Crystal; Symmetry; experiment; Functional; Result
Cs2Pb(TeO3)2; R-3m; -; r²SCAN shifted to the HSE06 gap; "long-wavelength refractive index 1.91; optical permittivity ε_opt 3.65; real part of the complex refractive index at 589 nm 1.96; Δn(λ → ∞) 0.120; 589 nm birefringence 0.136; Abbe number V_d 24"
ClF₃; Pnma; -; r²SCAN+rVV10 shifted to the HSE06 gap; "long-wavelength refractive index 1.65; optical permittivity ε_opt 2.72; real part of the complex refractive index at 589 nm 1.67; Δn(λ → ∞) 0.446; 589 nm birefringence 0.471; Abbe number V_d 38"
Rb₄CoO₄; P1̄; -; r²SCAN+U shifted to the HSE06 gap; "long-wavelength refractive index 1.78; optical permittivity ε_opt 3.16; real part of the complex refractive index at 589 nm 1.85; Δn(λ → ∞) 0.032; 589 nm birefringence 0.036; Abbe number V_d 13"
C₁₇H₁₉ClN₂O; P1̄; -; r²SCAN+rVV10 shifted to the HSE06 gap; "long-wavelength refractive index 1.89; optical permittivity ε_opt 3.57; real part of the complex refractive index at 589 nm 2.09; Δn(λ → ∞) 0.640; 589 nm birefringence 1.019; absorption threshold for vertical transitions at α = 1 μm⁻¹ 2.55 eV"
CoF₃; C2/c; CoF3 (R-3c): refractive index 1.703 (at 589 nm, middle principal value); r²SCAN+U shifted to the HSE06 gap; "long-wavelength refractive index 1.69; optical permittivity ε_opt 2.86; real part of the complex refractive index at 589 nm 1.74; Δn(λ → ∞) 0.082; 589 nm birefringence 0.094; Abbe number V_d 19"
AgRhS₂; R3̄m; -; r²SCAN shifted to the HSE06 gap; "long-wavelength refractive index 3.17; optical permittivity ε_opt 10.0; real part of the complex refractive index at 589 nm 3.94; Δn(λ → ∞) 0.009; 589 nm birefringence 0.431; absorption threshold for vertical transitions at α = 1 μm⁻¹ 2.15 eV"
MgCoCr4O8; F-43m; -; r²SCAN+U shifted to the HSE06 gap; "long-wavelength refractive index 2.05; optical permittivity ε_opt 4.19; real part of the complex refractive index at 589 nm 2.09; Abbe number V_d 31; absorption threshold for vertical transitions at α = 1 μm⁻¹ 4.59 eV; computed absorption threshold measured from the band-gap energy 0.19 eV"
RbPbCuF6; Imma; -; r²SCAN shifted to the HSE06 gap; "long-wavelength refractive index 1.74; optical permittivity ε_opt 3.04; real part of the complex refractive index at 589 nm 1.92; Δn(λ → ∞) 0.057; 589 nm birefringence 0.202; absorption threshold for vertical transitions at α = 1 μm⁻¹ 2.08 eV"
C₁₄H₁₉NO₃S; P1̄; -; r²SCAN+rVV10 shifted to the HSE06 gap; "long-wavelength refractive index 1.72; optical permittivity ε_opt 2.95; real part of the complex refractive index at 589 nm 1.75; Δn(λ → ∞) 0.192; 589 nm birefringence 0.215; Abbe number V_d 34"
YTiSbO₆; P3̄1c; -; r²SCAN shifted to the HSE06 gap; "long-wavelength refractive index 2.00; optical permittivity ε_opt 3.99; real part of the complex refractive index at 589 nm 2.04; Δn(λ → ∞) 0.095; 589 nm birefringence 0.104; Abbe number V_d 31"
C₁₀H₁₂Se₄; P2₁/c; -; r²SCAN+rVV10 shifted to the HSE06 gap; "long-wavelength refractive index 1.94; optical permittivity ε_opt 3.78; real part of the complex refractive index at 589 nm 2.01; Δn(λ → ∞) 0.360; 589 nm birefringence 0.417; Abbe number V_d 20"
Ba₂La₂MgTi₃O₁₂; R3̄m; -; r²SCAN shifted to the HSE06 gap; "long-wavelength refractive index 2.21; optical permittivity ε_opt 4.87; real part of the complex refractive index at 589 nm 2.28; Δn(λ → ∞) 0.024; 589 nm birefringence 0.026; Abbe number V_d 24"
BiCrNbO₆; Cmm2; -; r²SCAN+U shifted to the HSE06 gap; "long-wavelength refractive index 2.53; optical permittivity ε_opt 6.38; real part of the complex refractive index at 589 nm 2.54; Δn(λ → ∞) 0.242; 589 nm birefringence 0.191; absorption threshold for vertical transitions at α = 1 μm⁻¹ 1.65 eV"
LiBiGe₃Te₅; R3m; -; r²SCAN shifted to the HSE06 gap with spin–orbit coupling; "long-wavelength refractive index 5.53; optical permittivity ε_opt 30.6; real part of the complex refractive index at 589 nm 5.57; Δn(λ → ∞) 0.592; 589 nm birefringence 0.750; absorption threshold for vertical transitions at α = 1 μm⁻¹ 0.64 eV"
Ba₃MgSi₂; Ibam; -; r²SCAN shifted to the HSE06 gap; "long-wavelength refractive index 3.98; optical permittivity ε_opt 15.8; real part of the complex refractive index at 589 nm 4.19; Δn(λ → ∞) 0.575; 589 nm birefringence 0.967; absorption threshold for vertical transitions at α = 1 μm⁻¹ 0.66 eV"
BaCu₄TiO(PO₄)₄; P42₁2; -; r²SCAN shifted to the HSE06 gap; "long-wavelength refractive index 1.77; optical permittivity ε_opt 3.13; real part of the complex refractive index at 589 nm 1.80; Δn(λ → ∞) 0.009; 589 nm birefringence 0.004; Abbe number V_d 34"
SnGe₂F₆; C2/c; -; r²SCAN+rVV10 shifted to the HSE06 gap; "long-wavelength refractive index 1.77; optical permittivity ε_opt 3.15; real part of the complex refractive index at 589 nm 1.82; Δn(λ → ∞) 0.035; 589 nm birefringence 0.045; Abbe number V_d 26"
CsTl₂CaCl₅; Immm; -; r²SCAN shifted to the HSE06 gap with spin–orbit coupling; "long-wavelength refractive index 1.81; optical permittivity ε_opt 3.29; real part of the complex refractive index at 589 nm 1.86; Δn(λ → ∞) 0.054; 589 nm birefringence 0.061; Abbe number V_d 25"
Li₂NpTe₃; C2/m; -; r²SCAN+rVV10 shifted to the HSE06 gap; "long-wavelength refractive index 2.98; optical permittivity ε_opt 8.90; real part of the complex refractive index at 589 nm 2.95; Δn(λ → ∞) 0.132; 589 nm birefringence 0.366; absorption threshold for vertical transitions at α = 1 μm⁻¹ 1.54 eV"
Tl₃BrF₂; P2₁/m; -; r²SCAN+rVV10 shifted to the HSE06 gap; "long-wavelength refractive index 2.16; optical permittivity ε_opt 4.67; real part of the complex refractive index at 589 nm 2.27; Δn(λ → ∞) 0.052; 589 nm birefringence 0.065; Abbe number V_d 14"
K₃TiV₂O₈; C2/m; -; r²SCAN+U shifted to the HSE06 gap; "long-wavelength refractive index 2.09; optical permittivity ε_opt 4.38; real part of the complex refractive index at 589 nm 2.97; Δn(λ → ∞) 0.162; 589 nm birefringence 1.825"
AgBiNpS4; Imma; -; r²SCAN+rVV10 shifted to the HSE06 gap; "long-wavelength refractive index 2.73; optical permittivity ε_opt 7.44; real part of the complex refractive index at 589 nm 3.06; Δn(λ → ∞) 0.060; 589 nm birefringence 0.134; absorption threshold for vertical transitions at α = 1 μm⁻¹ 2.14 eV"
Ba₂Cu₂US₅; C2/m; -; r²SCAN shifted to the HSE06 gap; "long-wavelength refractive index 2.50; optical permittivity ε_opt 6.24; real part of the complex refractive index at 589 nm 2.82; Δn(λ → ∞) 0.200; 589 nm birefringence 0.399; absorption threshold for vertical transitions at α = 1 μm⁻¹ 1.88 eV"
K₃Re₂OBr₁₀; I422; -; r²SCAN+rVV10 shifted to the HSE06 gap; "long-wavelength refractive index 2.28; optical permittivity ε_opt 5.19; real part of the complex refractive index at 589 nm 2.79; Δn(λ → ∞) 0.430; 589 nm birefringence 1.014; absorption threshold for vertical transitions at α = 1 μm⁻¹ 1.32 eV"
Rb4PoO; Cmcm; -; r²SCAN+rVV10 shifted to the HSE06 gap; "long-wavelength refractive index 1.96; optical permittivity ε_opt 3.85; real part of the complex refractive index at 589 nm 2.12; Δn(λ → ∞) 0.069; 589 nm birefringence 0.101; absorption threshold for vertical transitions at α = 1 μm⁻¹ 2.02 eV"
NH₄GaBP₂O₈(OH); P2₁/c; -; r²SCAN shifted to the HSE06 gap; "long-wavelength refractive index 1.57; optical permittivity ε_opt 2.48; real part of the complex refractive index at 589 nm 1.58; Δn(λ → ∞) 0.014; 589 nm birefringence 0.014; Abbe number V_d 86"
CsAlH2; Cmcm; -; r²SCAN shifted to the HSE06 gap; "long-wavelength refractive index 2.23; optical permittivity ε_opt 4.98; real part of the complex refractive index at 589 nm 2.20; Δn(λ → ∞) 0.800; 589 nm birefringence 0.693; absorption threshold for vertical transitions at α = 1 μm⁻¹ 1.39 eV"
Fr2NaAcF6; Fm-3m; -; r²SCAN shifted to the HSE06 gap; "long-wavelength refractive index 1.54; optical permittivity ε_opt 2.38; real part of the complex refractive index at 589 nm 1.55; Abbe number V_d 81; absorption threshold for vertical transitions at α = 1 μm⁻¹ 8.15 eV; computed absorption threshold measured from the band-gap energy 0.40 eV"
C₂H₃ClCu₂N₄S; C2/c; -; r²SCAN+rVV10 shifted to the HSE06 gap; "long-wavelength refractive index 1.92; optical permittivity ε_opt 3.68; real part of the complex refractive index at 589 nm 1.98; Δn(λ → ∞) 0.200; 589 nm birefringence 0.225; Abbe number V_d 19"
tetragonal LiBO₂; -; -; r²SCAN shifted to the HSE06 gap; "long-wavelength refractive index 1.65; optical permittivity ε_opt 2.72; real part of the complex refractive index at 589 nm 1.66; Δn(λ → ∞) 0.009; 589 nm birefringence 0.010; Abbe number V_d 110"
alpha-MnSe; Fm3̄m; refractive index 3.12 (at 589 nm), electronic permittivity 8 (α, between 0.1 and 1.0 eV, infrared reflectivity dispersion analysis); r²SCAN shifted to the HSE06 gap; "long-wavelength refractive index 2.81; optical permittivity ε_opt 7.87; real part of the complex refractive index at 589 nm 3.03; absorption threshold for vertical transitions at α = 1 μm⁻¹ 3.08 eV; computed absorption threshold measured from the band-gap energy 0.77 eV; absorption threshold for vertical transitions at α = 10 μm⁻¹ 3.27 eV"
TlAgBeF₄; P2₁/m; -; r²SCAN shifted to the HSE06 gap; "long-wavelength refractive index 1.75; optical permittivity ε_opt 3.06; real part of the complex refractive index at 589 nm 1.78; Δn(λ → ∞) 0.032; 589 nm birefringence 0.037; Abbe number V_d 31"